titanium tin nitride Ti3Sn2N5 (C2/m, #12), (100) slab, 20.0 Å thick layer; r2SCAN (remark: doubtful: it includes the strain energy of another functional's geometry); surface energy γ: -1.65 J/m²
OsTe2 (Pnnm), (100) surface, 15.8 Å film; PBEsol; surface energy γ: 1.77 J/m²
zirconium gallium nitride Zr2GaN (R3m, #160), (11-20) slab, 9.7 Å thick layer; r²SCAN+SOC (remark: doubtful: it includes the strain energy of another functional's geometry); surface energy γ: 1.81 J/m²
Sc3CuZn3Si2 (P-62m), (10-10) surface, 16.6 Å film; PBEsol; surface energy γ: 1.83 J/m²
hafnium vanadium germanide HfVGe (P4/nmm, #129), (100) slab, 14.6 Å thick layer; r2SCAN; surface energy γ: 2.59 J/m²
BaSrCuGe (R3m), (11-20) surface, 10.8 Å film; LDA (remark: doubtful: it includes the strain energy of another functional's geometry); surface energy γ: 0.64 J/m²
MgZrRhIn (F-43m), (110) surface, 9.3 Å film; HSE06 (remark: doubtful: it includes the strain energy of another functional's geometry); surface energy γ: 1.50 J/m²
BiGaTeO6 (P312), (11-20) surface, 10.4 Å film; WC (remark: doubtful: it includes the strain energy of another functional's geometry); surface energy γ: 1.31 J/m²